compound, system, functional, remark, log10(k/s⁻¹) for barrier crossing from the adsorbed state at 25 °C, log10(k/s⁻¹) for barrier crossing from the adsorbed state at 250 °C, log10(k/s⁻¹) for barrier crossing from the adsorbed state at 600 °C
α-cristobalite SiO2(101) slab terminated by 4.9 single Si–OH groups per nm² of surface, "etch step (*O)SiF(CH3)2 + HF(g) + NH3(g) → *OH + NH3(g) + SiF2(CH3)2(g) (HF breaking the last Si-O back bond, with NH3 as the proton's relay), 1.63 nm² cell", transition-state theory on HSE06-D3(BJ)//r2SCAN+rVV10 with a CCSD(T) cluster correction, r2SCAN+rVV10 missed its lab check on barriers; a barrierless path may exist; a higher saddle may lie on the way; a proton is already shared or passed in the adsorbed state; the products lie above the transition state, -3.1, 3.8, 7.5